Calculated properties

A C atom (in a molecule with no bond to the surface; bonded to 3 H and Ga; C-Ga 1.96 Å) of intact adsorbed GaMe3 on amorphous SiO2 with 4.1 OH per nm² (coverage 0.69 per nm²) was studied in PBEsol ΔSCF on r²SCAN+rVV10 geometries (remark: its lab check passed, but had no case like this; one small patch, and a learned potential made the glass; the surface is metastable, as it has a lower form), where its C 1s XPS peak position on a binding-energy scale zeroed at the adsorbate-free surface's vacuum level and calibrated with one measured line equals 288.83 eV.